{"formula": "Sn2Sc3LaSr2O12", "sg": "R3", "xc": "MACE-MPA-0 (machine-learned potential)", "G_Hill [GPa]": 66.53, "Hill-averaged Young's modulus [GPa]": 170.0, "single-crystal elastic constant C11 [GPa]": 255.8, "single-crystal elastic constant C12 [GPa]": 114.0, "single-crystal elastic constant C13 [GPa]": 71.90, "single-crystal elastic constant C33 [GPa]": 162.9}
{"formula": "ThLa2CaN4", "sg": "I4/mmm", "xc": "PET-OMat-S (machine-learned potential)", "G_Hill [GPa]": 59.95, "Hill-averaged Young's modulus [GPa]": 154.6, "single-crystal elastic constant C11 [GPa]": 198.1, "single-crystal elastic constant C12 [GPa]": 98.96, "single-crystal elastic constant C13 [GPa]": 86.75, "single-crystal elastic constant C33 [GPa]": 164.9}
{"formula": "Ga6PSb3As2", "sg": "C2", "xc": "DFT-PBEsol", "G_Hill [GPa]": 36.12, "Hill-averaged Young's modulus [GPa]": 90.34, "highest zone-center phonon frequency of the computed cell [1/cm]": 322.0, "mixing energy relative to Ga6PAs5 and Ga6PSb5 in the C2 structure [meV/atom]": 29.52, "isotropic Poisson ratio (VRH)": 0.251, "Vickers hardness H_V from an empirical formula [GPa]": 5.454}
{"formula": "Na2RbAsCl6", "sg": "R-3", "xc": "SevenNet-l3i5+D3(BJ) (machine-learned potential)", "G_Hill [GPa]": 7.21, "Hill-averaged Young's modulus [GPa]": 18.49, "single-crystal elastic constant C11 [GPa]": 30.56, "single-crystal elastic constant C12 [GPa]": 11.72, "single-crystal elastic constant C13 [GPa]": 7.65, "single-crystal elastic constant C33 [GPa]": 17.98}
{"formula": "Zn2SrP2", "sg": "I4/mmm", "xc": "DFT-PBEsol", "G_Hill [GPa]": 22.95, "Hill-averaged Young's modulus [GPa]": 61.46, "single-crystal elastic constant C11 [GPa]": 153.6, "single-crystal elastic constant C12 [GPa]": 18.36, "single-crystal elastic constant C13 [GPa]": 32.74, "single-crystal elastic constant C33 [GPa]": 103.4}
{"formula": "Zn2Mg2Se3Te", "sg": "Cm", "xc": "MACE-MPA-0 (machine-learned potential)", "G_Hill [GPa]": 19.28, "Hill-averaged Young's modulus [GPa]": 50.84, "isotropic Poisson ratio (VRH)": 0.319, "polycrystalline longitudinal sound velocity [km s⁻¹]": 4.159, "v_t (polycrystal) [km s⁻¹]": 2.147, "elastic-constant Debye temperature T_D [K]": 238.6}
{"formula": "Cu7Pt4Rh", "sg": "P-3m1", "xc": "MACE-MPA-0 (machine-learned potential)", "G_Hill [GPa]": 69.95, "Hill-averaged Young's modulus [GPa]": 186.7, "single-crystal elastic constant C11 [GPa]": 317.7, "single-crystal elastic constant C12 [GPa]": 147.1, "single-crystal elastic constant C13 [GPa]": 118.9, "single-crystal elastic constant C33 [GPa]": 289.0}
{"formula": "AuCoLa2C", "sg": "P4/mmm", "xc": "PET-OMat-S (machine-learned potential)", "G_Hill [GPa]": 34.51, "Hill-averaged Young's modulus [GPa]": 91.82, "single-crystal elastic constant C11 [GPa]": 154.8, "single-crystal elastic constant C12 [GPa]": 50.33, "single-crystal elastic constant C13 [GPa]": 41.35, "single-crystal elastic constant C33 [GPa]": 249.0}
{"formula": "GaCu2BSeS3", "sg": "Cc", "xc": "PET-MAD-S 1.6 (machine-learned potential)", "G_Hill [GPa]": 39.06, "Hill-averaged Young's modulus [GPa]": 101.3, "highest zone-center phonon frequency of the computed cell [1/cm]": 698.2, "mixing energy relative to Cu2GaBSe4 and Cu2GaBS4 in the Ama2 structure [meV/atom]": 4.738, "isotropic Poisson ratio (VRH)": 0.296, "polycrystalline longitudinal sound velocity [km s⁻¹]": 5.385}
{"formula": "Al4Se3STe2", "sg": "Cm", "xc": "PET-OMAD-S+D3(BJ) (machine-learned potential)", "G_Hill [GPa]": 21.02, "Hill-averaged Young's modulus [GPa]": 50.38, "highest zone-center phonon frequency of the computed cell [1/cm]": 454.6, "mixing energy relative to Al2Se2Te and Al2S2Te in the I41md structure [meV/atom]": -0.030, "isotropic Poisson ratio (VRH)": 0.199, "polycrystalline longitudinal sound velocity [km s⁻¹]": 3.677}
{"formula": "CuPbF4", "sg": "C2/m", "xc": "SevenNet-l3i5 (machine-learned potential)", "G_Hill [GPa]": 16.54, "Hill-averaged Young's modulus [GPa]": 42.96, "isotropic Poisson ratio (VRH)": 0.299, "polycrystalline longitudinal sound velocity [km s⁻¹]": 3.101, "v_t (polycrystal) [km s⁻¹]": 1.661, "elastic-constant Debye temperature T_D [K]": 219.2}
{"formula": "NbVO4", "sg": "C2/m", "xc": "PET-OMat-S (machine-learned potential)", "G_Hill [GPa]": 54.41, "Hill-averaged Young's modulus [GPa]": 146.1, "highest zone-center phonon frequency of the computed cell [1/cm]": 839.5, "isotropic Poisson ratio (VRH)": 0.343, "polycrystalline longitudinal sound velocity [km s⁻¹]": 7.288, "v_t (polycrystal) [km s⁻¹]": 3.567}
{"formula": "Mo4Nb3Ti", "sg": "Pmmm", "xc": "PET-OMat-S (machine-learned potential)", "G_Hill [GPa]": 35.85, "Hill-averaged Young's modulus [GPa]": 101.4, "isotropic Poisson ratio (VRH)": 0.414}
{"formula": "PdRh2Mg6", "sg": "P-3m1", "xc": "PET-OMAD-S (machine-learned potential)", "G_Hill [GPa]": 34.47, "Hill-averaged Young's modulus [GPa]": 90.01, "single-crystal elastic constant C11 [GPa]": 143.2, "single-crystal elastic constant C12 [GPa]": 62.02, "single-crystal elastic constant C13 [GPa]": 37.73, "single-crystal elastic constant C33 [GPa]": 136.8}
{"formula": "TaCuLi2Te4", "sg": "P-42m", "xc": "DFT-r2SCAN", "G_Hill [GPa]": 6.60, "Hill-averaged Young's modulus [GPa]": 16.79, "single-crystal elastic constant C11 [GPa]": 24.43, "single-crystal elastic constant C12 [GPa]": 2.26, "single-crystal elastic constant C13 [GPa]": 5.02, "single-crystal elastic constant C33 [GPa]": 41.27}
{"formula": "Cu2Pt3Ni3Fe4", "sg": "I4/mmm", "xc": "SevenNet-0 (machine-learned potential)", "remark": "doubtful: it relaxed to a cell whose proportions differ from the given one's by over 8%", "G_Hill [GPa]": 34.90, "Hill-averaged Young's modulus [GPa]": 96.27, "highest zone-center phonon frequency of the computed cell [1/cm]": 238.8, "mixing energy relative to Fe2Ni3Cu and Fe2Pt3Cu in the P4/mmm structure [meV/atom]": 18.35, "isotropic Poisson ratio (VRH)": 0.379, "polycrystalline longitudinal sound velocity [km s⁻¹]": 3.852}
{"formula": "Ti4MoWCr6", "sg": "I4/mmm", "xc": "MACE-MPA-0 (machine-learned potential)", "G_Hill [GPa]": 53.52, "Hill-averaged Young's modulus [GPa]": 146.6, "highest zone-center phonon frequency of the computed cell [1/cm]": 283.9, "mixing energy relative to Ti2WCr3 and Ti2MoCr3 in the P4/mmm structure [meV/atom]": 1.963, "isotropic Poisson ratio (VRH)": 0.369, "polycrystalline longitudinal sound velocity [km s⁻¹]": 5.792}
{"formula": "half-Heusler IrTiAs", "xc": "DFT-r2SCAN", "G_Hill [GPa]": 69.69, "Hill-averaged Young's modulus [GPa]": 185.8, "single-crystal elastic constant C11 [GPa]": 255.0, "single-crystal elastic constant C12 [GPa]": 150.9, "single-crystal elastic constant C44 [GPa]": 84.73, "isotropic Poisson ratio (VRH)": 0.333}
{"formula": "Fr2ThI6", "sg": "P-3m1", "xc": "PET-MAD-S 1.6 (machine-learned potential)", "G_Hill [GPa]": 3.49, "Hill-averaged Young's modulus [GPa]": 8.83, "single-crystal elastic constant C11 [GPa]": 12.29, "single-crystal elastic constant C12 [GPa]": 5.02, "single-crystal elastic constant C13 [GPa]": 2.12, "single-crystal elastic constant C33 [GPa]": 12.98}
{"formula": "Pt3Ir3Mo2", "sg": "Pm", "xc": "MACE-MPA-0 (machine-learned potential)", "G_Hill [GPa]": 147.5, "Hill-averaged Young's modulus [GPa]": 384.2, "highest zone-center phonon frequency of the computed cell [1/cm]": 194.3, "mixing energy relative to MoIr3 and MoPt3 in the P63/mmc structure [meV/atom]": 54.58, "isotropic Poisson ratio (VRH)": 0.302, "polycrystalline longitudinal sound velocity [km s⁻¹]": 5.239}
{"formula": "Al2Ag2SeS3", "sg": "C2", "xc": "DFT-PBEsol", "G_Hill [GPa]": 19.61, "Hill-averaged Young's modulus [GPa]": 53.84, "highest zone-center phonon frequency of the computed cell [1/cm]": 431.9, "mixing energy relative to AgAlS2 and AgAlSe2 in the I-42d structure [meV/atom]": 3.226, "isotropic Poisson ratio (VRH)": 0.373, "polycrystalline longitudinal sound velocity [km s⁻¹]": 4.748}
{"formula": "Co4Ir8MoTa3", "sg": "Cm", "xc": "MACE-MPA-0 (machine-learned potential)", "G_Hill [GPa]": 146.2, "Hill-averaged Young's modulus [GPa]": 379.4, "highest zone-center phonon frequency of the computed cell [1/cm]": 219.8, "mixing energy relative to TaIr2Co and MoIr2Co in the Ama2 structure [meV/atom]": 6.806, "isotropic Poisson ratio (VRH)": 0.298, "polycrystalline longitudinal sound velocity [km s⁻¹]": 5.345}
{"formula": "SrScAs", "sg": "P4/nmm", "xc": "PET-OMat-S (machine-learned potential)", "G_Hill [GPa]": 17.67, "Hill-averaged Young's modulus [GPa]": 41.50, "single-crystal elastic constant C11 [GPa]": 66.60, "single-crystal elastic constant C12 [GPa]": 14.66, "single-crystal elastic constant C13 [GPa]": 8.15, "single-crystal elastic constant C33 [GPa]": 22.76}
{"formula": "CsTiTeSe", "sg": "Cc", "xc": "PBE0", "G_Hill [GPa]": 5.07, "Hill-averaged Young's modulus [GPa]": 13.28, "highest zone-center phonon frequency of the computed cell [1/cm]": 345.9, "maximum site-projected spin moment [Bohr magnetons]": 0.906, "mixing energy relative to CsTiTe2 and CsTiSe2 in the C2/c structure [meV/atom]": 2.596, "isotropic Poisson ratio (VRH)": 0.309}
{"formula": "Au2Cu2Ni5", "sg": "Immm", "xc": "EAM (force field)", "G_Hill [GPa]": 42.32, "Hill-averaged Young's modulus [GPa]": 114.2, "highest zone-center phonon frequency of the computed cell [1/cm]": 235.6, "mixing energy relative to Ni5Cu4 and Ni5Au4 in the I4/mmm structure [meV/atom]": -26.25, "isotropic Poisson ratio (VRH)": 0.349, "polycrystalline longitudinal sound velocity [km s⁻¹]": 3.876}
{"formula": "Ga4CoRu2Sc", "sg": "R-3m", "xc": "PET-OMat-S (machine-learned potential)", "G_Hill [GPa]": 40.89, "Hill-averaged Young's modulus [GPa]": 111.2, "single-crystal elastic constant C11 [GPa]": 221.2, "single-crystal elastic constant C12 [GPa]": 127.9, "single-crystal elastic constant C13 [GPa]": 104.8, "single-crystal elastic constant C33 [GPa]": 136.3}
{"formula": "V5Ni", "sg": "Cmmm", "xc": "PET-OMat-S (machine-learned potential)", "G_Hill [GPa]": 50.35, "Hill-averaged Young's modulus [GPa]": 138.2, "isotropic Poisson ratio (VRH)": 0.372, "polycrystalline longitudinal sound velocity [km s⁻¹]": 6.077, "v_t (polycrystal) [km s⁻¹]": 2.740, "elastic-constant Debye temperature T_D [K]": 391.9}
{"formula": "Al4CuRu4Nb", "sg": "Amm2", "xc": "MACE-MPA-0 (machine-learned potential)", "G_Hill [GPa]": 100.0, "Hill-averaged Young's modulus [GPa]": 257.4, "isotropic Poisson ratio (VRH)": 0.286, "polycrystalline longitudinal sound velocity [km s⁻¹]": 6.513, "v_t (polycrystal) [km s⁻¹]": 3.564, "elastic-constant Debye temperature T_D [K]": 489.8}
{"formula": "Rh2CoGaV12", "sg": "Fm-3", "xc": "MACE-MPA-0 (machine-learned potential)", "G_Hill [GPa]": 72.08, "Hill-averaged Young's modulus [GPa]": 189.2, "highest zone-center phonon frequency of the computed cell [1/cm]": 185.9, "mixing energy relative to V6GaRh and V6CoRh in the Pm-3 structure [meV/atom]": -0.270, "isotropic Poisson ratio (VRH)": 0.312, "polycrystalline longitudinal sound velocity [km s⁻¹]": 5.955}
{"formula": "TiSrBa5O8", "sg": "Immm", "xc": "SevenNet-l3i5+D3(BJ) (machine-learned potential)", "G_Hill [GPa]": 42.53, "Hill-averaged Young's modulus [GPa]": 107.6, "highest zone-center phonon frequency of the computed cell [1/cm]": 523.7, "isotropic Poisson ratio (VRH)": 0.265, "polycrystalline longitudinal sound velocity [km s⁻¹]": 5.019, "v_t (polycrystal) [km s⁻¹]": 2.839}
{"formula": "SnAg2MgTe3Se", "sg": "Cm", "xc": "SevenNet-l3i5 (machine-learned potential)", "G_Hill [GPa]": 11.06, "Hill-averaged Young's modulus [GPa]": 30.20, "highest zone-center phonon frequency of the computed cell [1/cm]": 237.0, "mixing energy relative to MgAg2SnTe4 and MgAg2SnSe4 in the I-42m structure [meV/atom]": 8.560, "isotropic Poisson ratio (VRH)": 0.366, "polycrystalline longitudinal sound velocity [km s⁻¹]": 3.176}
{"formula": "Cu2Pt3Mo", "sg": "P4/mmm", "xc": "SevenNet-0 (machine-learned potential)", "G_Hill [GPa]": 54.91, "Hill-averaged Young's modulus [GPa]": 152.3, "single-crystal elastic constant C11 [GPa]": 321.1, "single-crystal elastic constant C12 [GPa]": 204.8, "single-crystal elastic constant C13 [GPa]": 180.4, "single-crystal elastic constant C33 [GPa]": 266.0}